Task: estimate the r2SCAN+rVV10 result for the reaction O-H* + AlMe3 → O-AlMe2* + CH4 (AlMe3 = trimethylaluminium) at a full inhibitor layer of (dimethylamino)trimethylsilane (bound by SiMe3(NMe2) + H* → SiC3H9* + C2H7N; 2.8 per nm²) on amorphous SiO2 with 4.1 OH per nm² (1.45 nm² cell) (remark: one patch of a glass that a learned potential made; the slab has a lower form).
Answer: net Bader charge of the reacting O atom at the TS -1.55 e, net Bader charge of the reacting H atom at the TS 0.52 e, net Bader charge of the reacting Al atom at the TS 2.41 e and net Bader charge of the reacting C atom at the TS -0.70 e

Task: estimate the HSE06 result for an O vacancy in a stack of orthorhombic Hf0.5Zr0.5O2 between W(001) electrodes with 6.0 more O per nm² (2.1 Å from the electrode's outer plane at interface 1, at a site bonded to 1 W + 2 Zr, 7.5×10¹³ per cm²) (remark: one site in one model; only its sign was checked against measurements).
Answer: electron injection barrier shift (positive = EWF increase) -0.20 eV